Calculated properties

At the ωB97X-D3(BJ) level, Al(CH3CH(CH3)O)(CH3)(OH)(g) + H2O(g) → Al(CH3CH(CH3)O)(OH)2(g) + CH4(g) shows a Al-C distance (reacting bond in the first reactant) of 1.94 Å, a Al-C Mayer bond order (reacting bond in the first reactant) of 1.11, a Hirshfeld charge on the Al in the first reactant of 0.64 e, a H-O distance (reacting bond in the second reactant) of 0.96 Å and a H-O Mayer bond order (reacting bond in the second reactant) of 1.00.
According to ωB97X-D3(BJ), the product complex of the gas-phase reaction Al(CH3CH(CH3)O)(CH3)2 + SiCl(OSiH3)3 → Al(CH3CH(CH3)O)(CH3)Cl + Si(CH3)(OSiH3)3 (singlet; second reactant: a molecular model of a chloride; surface modeled: silica) has a Al-C distance (bond that the reaction breaks) of 4.19 Å, a Al-C Mayer bond order (bond that the reaction breaks) of 0.00, a Si-Cl distance (bond that the reaction breaks) of 3.77 Å, a Si-Cl Mayer bond order (bond that the reaction breaks) of 0.00, a Al-Cl distance (bond that the reaction forms) of 2.14 Å and a Al-Cl Mayer bond order (bond that the reaction forms) of 1.07.